Crystal & Case & Theory & Remark & Result \\
\hline
V_O near the SiO2/Si0.75Ge0.25(001) interface, Si0.75Ge0.25 strained to Si & 0.1 Å into the amorphous SiO2 from interface 1, total charge 0, reaction: Si-Si + H2 → Si-H + H-Si & DFT (r2SCAN) & one path at one site in one model; not checked against measurements & barrier for the forward reaction 2.16 eV; reverse reaction barrier 2.69 eV; EFS − EIS -0.53 eV \\
OH-terminated amorphous SiO2 (4.1 OH nm⁻²) & etch step (*O)3SiCl + HCl(g) + H2O(g) → (*O)2SiCl2 + *OH + H2O(g) (HCl breaking the Si-O back bond, with H2O as the proton's relay), initial coordination shell of the reacting Si: 3 O at 1.60, 1.62 and 1.64 Å plus 1 Cl at 2.04 Å, scissile bond 1.64 Å, supercell area 1.45 nm² & r2SCAN+rVV10 & this method missed its lab check on barriers; one patch of a glass that a learned potential made; one site of one small amorphous model; the reference surface relaxed to a lower form; the surface is metastable, as it has a lower form & barrier height ΔE‡ above the adsorbed pre-reaction complex 1.14 eV; energy of the transition state with respect to the infinitely separated reactants 0.00 eV; reverse activation barrier with respect to the adsorbed final state 1.73 eV \\
the reaction 13 Al(CH3CH(CH2)CH3)3(g) + 3 TiBr4(g) → Ti3Al(s) + 12 Al(CH3CH(CH2)CH3)2Br(g) + 15/2 CH3CH(CH3)CH3(g) + 15/2 CH3C(CH2)CH3(g) & - & ωB97M(2) with measured sublimation enthalpies and rev-vdW-DF2's formation energy of the solid & the same calculation in ωB97M-V missed its lab check & ΔH_rxn(298 K) -2.35 eV \\
amorphous phase of In-Ga-Zn-O with 10:1:1 cation stoichiometry & O atom (bonded to 3 In at 2.08 to 2.20 Å), pristine structure from quench run 1 & LAK on r2SCAN geometries & such values missed their lab check; a learned potential made the glass; the sign means little, as η is near 1 & nuclear quadrupole coupling constant C_Q of ¹⁷O -5.53 MHz \\
intermediate in the aqueous cleavage of the Ge-O bond of GeH(GeH3)2-OH (a cluster model of germanium) by HCl & 3 further explicit waters, etchant at 1 mol/L, its parts already together, associative path; at this point: adduct & ωB97M-V/SMD//B3LYP-D4 & - & Wiberg bond order between the central Ge and the leaving O 0.17; charge of the central Ge in Knizia's intrinsic atomic orbital scheme 0.37 e; q_IAO(leaving O) -0.76 e; Ge–Cl Wiberg index for the newly created bond 0.60 \\
the gas-phase reaction ReO3(NEt2) → ReO3 + NEt2 & - & PBE0-D3(BJ) & not checked against measurements & BDE at 298 K 349.9 kJ mol⁻¹; ΔrS(298 K, 1 bar) 185 J/(mol K) \\
three-step thermal ALD of Mo on Mo(321) with the pulse sequence MoCp(C3H5)(CO)2–O3–H2 & doses: 10 Pa for 2 s then 100 Pa for 10 s then 100 Pa for 10 s, with 5 s purges & a mean-field microkinetic model on optB88-vdW//rev-vdW-DF2 (worse than guessing on published processes) & this model missed its lab check; every site acts as a step edge in the model; the precursor already loosens a ligand as it lands; the model has no sink for the precursor's carbon, so any that stays limits growth; saturation is unsure, as dense layers rebuild the surface & minimum ALD-window substrate temperature (50–400 °C scanned) 300 °C \\
single Ag atom adsorbed on a suspended h-BN monolayer & - & hybrid DFT (HSE06) & the electrons may not be bound; the conduction band edge is a weakly bound state; such values missed their lab check & trap depth Ec − Et (0/-) 0.79 eV \\